DD-PBE0 on HSE06 geometries run on ordered Hf0.5Zr0.5O2 (space group Pc, no. 7), tantalum-oxygen pair (Ta_Hf–O_i), polar orthorhombic phase, Hf and Zr in alternate (001) planes, charge -2, spin 1/2, about C1 symmetry, nucleus: Zr with 7 O at 2.03 to 2.30 Å, 3.42 Å from the atom with the most spin (remark: hardly checked against measurements for such a metal; the isotropic part lacks core polarization) finished: axial ⁹¹Zr hyperfine coupling b (A∥ = a + 2b) = 0.41 MHz